{"compound": "PbYBiZrO6", "space_group": "R3", "system": "(10-14) surface", "method": "r2SCAN+rVV10", "E_surf [J m⁻²]": 1.2}
{"compound": "AlSi4C4N", "space_group": "Cmc21", "system": "(010)-oriented surface", "method": "DFT-r2SCAN", "E_surf [J m⁻²]": 2.5}
{"compound": "CaNbPd6", "space_group": "Fm-3m", "system": "(111) surface", "method": "DFT-PBEsol", "E_surf [J m⁻²]": 1.7}
{"compound": "Li5Pd2As", "space_group": "P4/mmm", "system": "(001)-oriented surface", "method": "DFT-r2SCAN", "E_surf [J m⁻²]": 0.5}
{"compound": "Ga2Al5P5S3", "space_group": "Pmc21", "system": "(210)-oriented surface", "method": "DFT-r2SCAN", "remark": "perhaps lowered by a distortion", "E_surf [J m⁻²]": 0.7}
{"compound": "scandium bromide (ScBr3)", "space_group": "R-3c", "system": "(0001)-oriented surface", "method": "r2SCAN+rVV10", "E_surf [J m⁻²]": 0.3}
{"compound": "BeAu2SiTe4", "space_group": "I-4", "system": "(001) surface", "method": "DFT-r2SCAN", "remark": "may be polar", "E_surf [J m⁻²]": 0.3}
{"compound": "SiTe4", "space_group": "P-4", "system": "(101)-oriented surface", "method": "r2SCAN+rVV10", "remark": "perhaps lowered by a distortion", "E_surf [J m⁻²]": 0.3}
{"compound": "AgZn4Pd2AuO8", "space_group": "Pmmm", "system": "(021)-oriented surface", "method": "DFT-r2SCAN", "E_surf [J m⁻²]": 1.0}
{"compound": "AgTe3", "space_group": "Im-3m", "system": "(100)-oriented surface", "method": "r2SCAN+rVV10", "E_surf [J m⁻²]": 0.4}
{"compound": "ZrTa4N6", "space_group": "P6322", "system": "(11-20)-oriented surface", "method": "DFT-r2SCAN", "E_surf [J m⁻²]": 2.4}
{"compound": "trifluoramine oxide (NOF3)", "space_group": "Cc", "system": "(20-3)-oriented surface", "method": "r2SCAN+rVV10", "E_surf [J m⁻²]": 0.1}
{"compound": "KSbP2S6", "space_group": "P21", "system": "(001) surface", "method": "DFT-r2SCAN", "E_surf [J m⁻²]": 0.2}
{"compound": "ordered Ba0.5Ca0.5Si2", "space_group": "I-4m2", "system": "(112)-oriented surface", "method": "DFT-r2SCAN", "E_surf [J m⁻²]": 0.5}
{"compound": "Ba4Zn3Ga5", "space_group": "P-6m2", "system": "(10-13)-oriented surface", "method": "DFT-r2SCAN", "E_surf [J m⁻²]": 0.7}
{"compound": "HgZn2Te3", "space_group": "Cmc21", "system": "(310)-oriented surface", "method": "DFT-r2SCAN", "E_surf [J m⁻²]": 0.2}